First-principles data

HSE06 on r2SCAN geometries run on Si (Fd-3m), coherent twin boundary on (111), under 2% compressive biaxial strain in the plane (remark: not checked against measurements) finished: fault energy = 6.7 mJ/m²
HSE06 on r2SCAN geometries run on BAs (F-43m), coherent twin boundary on (111), a rotation twin, with 2×10²⁰ free holes per cm³ (remark: not checked against measurements; the cell has little or no gap) finished: fault energy = 14.0 mJ/m²
LDA on r2SCAN geometries run on hexagonal hafnium (P6_3/mmc), I3 (T2) fault on the (0001) plane (remark: not checked against measurements) finished: fault energy = 430 mJ/m²
HSE06 on r2SCAN geometries run on hexagonal cadmium sulfide (P6_3mc), IDB*-type inversion domain boundary on the (10-10) plane, 3% out-of-plane tensile strain, with work against the resulting constant stress counted in the energy (remark: not checked against measurements) finished: fault energy = 71.1 mJ/m²
HSE06 on r2SCAN geometries run on cubic indium arsenide (F-43m), laterally shifted antiphase boundary on (110), after in-plane rigid-body translation from the ideal configuration (remark: not checked against measurements) finished: fault energy = 495 mJ/m²
r2SCAN meta-GGA run on GaN (P63mc), I1 stacking fault on (0001), with 2×10²⁰ free electrons per cm³ (remark: not checked against measurements) finished: fault energy = 23.1 mJ/m²
LDA on r2SCAN geometries run on cubic silicon carbide (F-43m), anti-phase boundary on the (110) plane, translated parallel to the fault from the ideal position, 2×10²⁰ conduction electrons per cm³ (remark: not checked against measurements) finished: fault energy = 2076 mJ/m²
PBEsol on r2SCAN geometries run on the intrinsic stacking fault on (111) in a random zinc-blende Ga0.25Al0.75As alloy, without segregation (remark: the same calculation in r2SCAN missed its lab check) finished: fault energy = 23.0 mJ/m²
LDA on r2SCAN geometries run on cubic aluminum antimonide (F-43m), anti-phase boundary on the (110) plane, with in-plane displacement from the ideal configuration, normal strain ε⊥ = +3%, including work against constant σ⊥ (remark: not checked against measurements) finished: fault energy = 394 mJ/m²
PBEsol on r2SCAN geometries run on cubic zinc sulfide (F-43m), intrinsic stacking fault (ISF) on (111) (remark: the same calculation in r2SCAN missed its lab check) finished: fault energy = 12.8 mJ/m²
PBEsol on r2SCAN geometries run on cubic zinc selenide (F-43m), anti-phase boundary on the (112) plane, with a lateral rigid-body shift off the ideal structure, averaged over both inequivalent boundaries (remark: not checked against measurements; the two boundaries charge each other, so it depends on their spacing) finished: fault energy = 1785 mJ/m²
LDA on r2SCAN geometries run on hexagonal scandium (P6_3/mmc), I1 stacking fault on (0001) (remark: not checked against measurements) finished: fault energy = 64.8 mJ/m²